First-principles data

an O vacancy near the interface of HfO2/SiO2 on Si(110), 1.9 Å into the amorphous SiO2 from interface 1, the upper (110) face of Si against SiO2, total charge 0, reaction: Si-Si + H2 → Si-H + H-Si by HISS (remark: one path at one site in one model; not checked against measurements) -> ΔE‡ (forward) 1.88 eV, energy of the transition state relative to the final state 2.43 eV, energy change of the reaction (products minus reactants) -0.54 eV
regular O atom near the a-HfO2/a-In2O3 interface, 1.0 Å into the amorphous HfO2 from interface 1, total charge +1, reaction: O-H → H on another O, sought towards the channel's middle by r²SCAN (remark: one path at one site in one model; the start is hardly a minimum; not checked against measurements) -> ΔE‡ (forward) 0.01 eV, energy change of the reaction (products minus reactants) -0.55 eV
V_O near the SiO2/4H-SiC interface, polar (0001) and (000-1) faces, 3.1 Å into the amorphous SiO2 from interface 1, the Si face, (0001), of 4H-SiC against SiO2, total charge 0, reaction: Si-Si + H2O → Si-OH + H-Si by r²SCAN (remark: one path at one site in one model; a route with other bond changes is lower; more than one step, with one saddle converged; not checked against measurements) -> ΔE‡ (forward) 3.03 eV, energy of the transition state relative to the final state 3.92 eV
a Ge dangling bond (backed by three Ge) near the interface of GeO2 on Ge(001), 0.9 Å into the Ge from interface 1, total charge 0, reaction: Ge-H + H2O → Ge-OH + H2 by RPBE (remark: one path at one site in one model; not checked against measurements) -> ΔE‡ (forward) 1.76 eV
regular O atom near the a-Al2O3/a-InGaZnO4 interface, 1.2 Å into the amorphous Al2O3 from interface 1, total charge +1, reaction: O-H → H on another O, sought towards the channel's middle by r²SCAN (remark: one path at one site in one model; not checked against measurements) -> ΔE‡ (forward) 0.27 eV
an O vacancy near the interface of amorphous HfO2 on amorphous InGaZnO4, 0.0 Å into the amorphous HfO2 from interface 1, total charge +2, reaction: H in the O vacancy + H on a nearby anion → the vacancy + H2 by HISS (remark: one path at one site in one model; may include a change elsewhere in the stack; not checked against measurements) -> ΔE‡ (forward) 1.69 eV
near-interfacial regular Zn-O bond in model 2 of the amorphous SiO2/InGaZnO4 stack, both layers being amorphous, 0.1 Å into the amorphous SiO2 from interface 1, total charge 0, reaction: Zn-O + H2 → Zn-H + H-O by r2SCAN+rVV10 (remark: one path at one site in one model; may include a change elsewhere in the stack; not checked against measurements) -> ΔE‡ (forward) 1.46 eV, energy of the transition state relative to the final state 1.29 eV, energy change of the reaction (products minus reactants) 0.17 eV
N dangling bond (backed by two Si) near the interface of nitrided SiO2 on Si0.75Ge0.25(110) strained to Si, 0.3 Å into the amorphous SiO2 from interface 2, total charge +1, reaction: N-H + H in a bond of the channel → bare N + H2 by HISS (remark: one path at one site in one model; a route with other bond changes is lower; not checked against measurements) -> ΔE‡ (forward) 2.72 eV
an N dangling bond (backed by three Ga) near the interface of Al2O3 on GaN(0001), 1.0 Å into the GaN from interface 2, the N face, (000-1), of GaN against Al2O3, total charge 0, reaction: N• + H2 → N-H + H by HSE06 (remark: one path at one site in one model; the start is hardly a minimum; not checked against measurements) -> ΔE‡ (forward) 0.00 eV, energy change of the reaction (products minus reactants) -0.55 eV
dangling bond of Ge3≡Ge• type near the Ge(001)/Al2O3 interface, 0.6 Å into the Ge from interface 2, the lower (001) face of Ge against Al2O3, total charge 0, reaction: Ge• + H2O → Ge-OH + H by r2SCAN+rVV10 (remark: one path at one site in one model; the bonds that change differ from those named; the released atom ends up bonded, not free; the start is hardly a minimum; not checked against measurements) -> ΔE‡ (forward) 0.00 eV
regular Si-O bond near the interface of SiO2 on the polar faces of GaN, 1.3 Å into the amorphous SiO2 from interface 1, the Ga face, (0001), of GaN against SiO2, total charge 0, reaction: Si-O + H2O → Si-OH + H-O by r²SCAN (remark: one path at one site in one model; an end point may not be fully relaxed; more than one step, with one saddle converged; not checked against measurements) -> ΔE‡ (forward) 2.26 eV
Si-centred dangling bond with mixed Si₂Ge back-bonding near SiO2 on Si-strained Si0.5Ge0.5(001), 0.8 Å into the Si0.5Ge0.5 from interface 2, total charge 0, reaction: Si• + HF → Si-F + H by RPBE (remark: one path at one site in one model; the released atom ends up bonded, not free; not checked against measurements) -> ΔE‡ (forward) 1.08 eV, energy of the transition state relative to the final state 1.90 eV, energy change of the reaction (products minus reactants) -0.82 eV
intact Hf–O bond near the amorphous HfO2/amorphous InGa3Zn2O8 interface, 3.0 Å into the amorphous HfO2 from interface 1, total charge 0, reaction: among the atoms of Hf-O + HF, a step that breaks O-Hf, O-H, O-Hf, O-Hf, Hf-O, Hf-O and Hf-F and forms Zn-O, O-Hf, O-Hf, O-Hf, O-Hf, O-Hf, O-H, Hf-F, Hf-O, Hf-F and Hf-O by RPBE (remark: one path at one site in one model; a more direct path may be much lower; may include a change elsewhere in the stack; more than one step, with one saddle converged; not checked against measurements) -> ΔE‡ (forward) 1.29 eV, energy of the transition state relative to the final state 1.22 eV
near-interface N dangling bond back-bonded to two Si for Si3N4 on polar GaN faces, 5.2 Å into the amorphous Si3N4 from interface 1, the Ga face, (0001), of GaN against Si3N4, total charge 0, reaction: N• + H2 → N-H + H by RPBE (remark: one path at one site in one model; not checked against measurements) -> ΔE‡ (forward) 0.50 eV, energy of the transition state relative to the final state 0.56 eV, energy change of the reaction (products minus reactants) -0.06 eV
an O vacancy near the interface of amorphous Al2O3 on bixbyite In2O3(001), 2.4 Å into the bixbyite In2O3 from interface 1, total charge 0, reaction: the O vacancy + H2 → 2 H on its cations by r²SCAN (remark: one path at one site in one model; not checked against measurements) -> ΔE‡ (forward) 0.40 eV
V_O near the a-Al2O3/a-InGa3Zn2O8 interface, 6.7 Å into the amorphous InGa3Zn2O8 from interface 2, total charge +1, reaction: H in the O vacancy → the vacancy + H on a nearby anion by HISS (remark: one path at one site in one model; more than one step, with one saddle converged; not checked against measurements) -> ΔE‡ (forward) 1.66 eV